DFT results

The (100) surface of tetragonal CaCuBi intermetallic [P4/nmm] (11.3 Å thick layer) was studied in DFT-PBEsol, where its surface energy per unit area equals 0.7 J m⁻². Within DFT (LDA), a neutral Sn vacancy (site 4 of 4) in Sn5Ge7 [P2] (24-atom cell) is found to have an electronic DOS in a window of about ±0.4 eV centered on the Fermi energy of 0.276 states/eV per atom. orthorhombic Ni10 S3 Se1 Si2 [Amm2] was studied in rev-vdW-DF2, where its computed E_gap equals 0.0 eV. The (010) surface of orthorhombic Ru3CuAl8 intermetallic [Immm] (4.2 Å thick layer) was studied in HISS (remark: doubtful), where its E_vac − E_F equals 3.7 eV. rhombohedral Y2Co3Rh intermetallic [R-3m] was studied in DFT (r2SCAN) (remark: not the ground state; doubtful), where its formation energy from the elements equals -0.3 eV per atom. Within HISS+SOC, the (10-10) surface of Mg3Y3PtSi2 [P-62m] (18.6 Å film) (remark: doubtful: it includes the strain energy of another functional's geometry) is found to have a surface energy per unit area of 1.4 J m⁻². Within rVV10, orthorhombic niobium molybdenum selenide NbMoSe4 [Pmma] is found to have a computed E_gap of 0.0 eV. Within hybrid DFT (HSE06), As substituting for Se (As_Se) (site 2 of 2) in monoclinic Se1 Te3 W2 [Cm] (1 out of 4) is found to have a computed widest DOS gap near the Fermi level E_F of 0.693 eV and a computed HOMO-LUMO gap of 0.000 eV. Within DFT (r2SCAN), monoclinic Al1 Ca4 Ga1 Ir2 Rh2 [C2] is found to have an electronic DOS in a window of about ±0.4 eV centered on the Fermi energy of 0.434 states/eV per atom, a G_Hill of 39.60 GPa, a VRH Young's modulus of 103.9 GPa, an E_mix (ref. Ca2IrRhGa and Ca2IrRhAl, both Imm2) of 0.062 meV/atom, a VRH Poisson's ratio of 0.311 and an isotropic aggregate V_P of 4.575 km/s. rhombohedral Co2CuSn4 intermetallic [R-3m] was studied in DFT-PBEsol (remark: without LO-TO splitting), where its highest Γ-point phonon frequency equals 224 cm-1. W substituting for Nb (W_Nb) (site 2 of 2) in rhombohedral titanium hafnium niobium carbide Ti2HfNb2C5 [R3m] (1 out of 8) was studied in DFT (r2SCAN), where its a equals 3.149 Å, its unit-cell parameter c equals 38.48 Å, its average of the 6 shortest interatomic distances from the doping site equals 2.202 Å and its atomic volume change ΔΩ/Ω_0 equals -0.504 %. Si substituting for Ga (Si_Ga) in tetragonal calcium gallium germanide Ca5GaGe2 [I4/mcm] (1 out of 4) was studied in DFT-PBEsol, where its substitutional energy equals -0.3 eV. Substitutional Bi (Bi_Na) in cubic Na [Im-3m] (1 out of 32) was studied in DFT-PBEsol, where its substitutional energy equals -1.1 eV. A neutral K monovacancy (V_K) (site 3 of 3) in monoclinic K3NaZn2Sn2 intermetallic [Pm] (pure-element reservoirs, 32-atom supercell) was studied in SevenNet-0 (machine-learned potential), where its formation energy E_f equals 0.7 eV. Within DFT (r2SCAN), neutral F in an interstitial position (F_i) in cubic cesium potassium chromium bromide Cs2KCrBr6 [Fm-3m] (30-atom supercell) is found to have a computed HOMO-LUMO gap of 0.944 eV. Within DFT-PBEsol, Cl substituting for O (Cl_O) (site 1 of 2) in rhombohedral magnesium scandium niobium oxide Mg2ScNbO6 [R3] (1 out of 24) is found to have a total magnetization of the cell of 1 μ_B and a highest spin moment of any atom of 0.394 μ_B.